Calculations on the (010) Hf₂ScGeSi₂ surface (#63) (slab: large) with RPBE yield an adsorption energy of CO by RPBE of -0.54 eV.

With RPBE, we obtain for the (001) GaPt surface (#62) an adsorption energy of CO by RPBE of -0.36 eV.

With RPBE, we obtain for the (100) Pd₂NiSi₃ surface (#14) an adsorption energy of CO by RPBE of -0.36 eV.

With RPBE, we obtain for the (100) ZnCu₂SiSe₂S₂ surface (#5) (slab: large) an adsorption energy of CO by RPBE of -0.57 eV.

Calculations on the (0001) surface of Y26Ni5Co9Si13I25 (R3) with RPBE yield an adsorption energy of CO by RPBE of -1.49 eV.

With RPBE, we obtain for the (010) surface of TiMoB2 (Amm2) an adsorption energy of CO by RPBE of -2.69 eV.

Calculations on the (001) surface of Nb12N13 (I-4m2) (slab: large) with RPBE yield an adsorption energy of CO by RPBE of -0.01 eV.

Calculations on the (001) super-Cmcm InSb surface with RPBE (remark: relaxed again to a c axis 6% longer than its try's) yield an adsorption energy of CO by RPBE of -0.02 eV, an adsorption energy of COOH by RPBE of 0.14 eV and an adsorption energy of CO less that of COOH by RPBE of -0.16 eV.